DFT results

formula; symmetry; functional; result; measured
Al1 In1 O3; P6_3/mmc; r2SCAN; "density 5.80 g/cm³; energy above competing phases 32 meV/atom; cohesive energy 5.45 eV/atom"; -
Ge1 Pd1 Tm2; P2_1/m; r2SCAN; "density 9.86 g/cm³; energy above competing phases 3 meV/atom; states at Fermi level 0.14 per eV per atom"; -
Bi2 Ga4 Mn13 O28 Si2; C2/m; r2SCAN+U; "density 5.38 g/cm³; energy above competing phases 66 meV/atom"; -
Al1 Fe8; I4/mmm; OFR2; "density 7.78 g/cm³; states at Fermi level 0.88 per eV per atom"; -
Ga2 In1 Ir3; P-3m1; r2SCAN; "density 15.38 g/cm³; energy above competing phases 101 meV/atom; cohesive energy 5.18 eV/atom; states at Fermi level 0.42 per eV per atom"; -
Mn1 Se4 Sn2; R-3m; r2SCAN+rVV10; "density 5.95 g/cm³; energy above competing phases 32 meV/atom; cohesive energy 3.59 eV/atom; states at Fermi level 0.31 per eV per atom"; -
Ni2 Zn9 Zr3; Immm; r2SCAN; "density 7.66 g/cm³; energy above competing phases 30 meV/atom; cohesive energy 3.14 eV/atom; states at Fermi level 0.54 per eV per atom"; -
A15 Nb3Ga; -; r2SCAN; "density 8.40 g/cm³; cohesive energy 5.77 eV/atom; states at Fermi level 1.545 per eV per atom"; -
SrCaMgSi2O7; P21; r2SCAN; "density 3.34 g/cm³; energy above competing phases 11 meV/atom; cohesive energy 6.13 eV/atom"; -
cubic perovskite SrNbO3; -; r2SCAN; "density 5.76 g/cm³; energy above competing phases 4 meV/atom; cohesive energy 6.44 eV/atom; states at Fermi level 0.24 per eV per atom"; -
Ta4AlC3; P63/mmc; r2SCAN; "density 12.80 g/cm³; energy above competing phases 4 meV/atom; cohesive energy 7.90 eV/atom; states at Fermi level 0.35 per eV per atom"; density = 13.2 g/cm³ (β, 413 MAX phase)
Sr2RhO4; I4/mmm; r2SCAN; "density 5.94 g/cm³; energy above competing phases 12 meV/atom; cohesive energy 5.12 eV/atom; states at Fermi level 0.30 per eV per atom"; -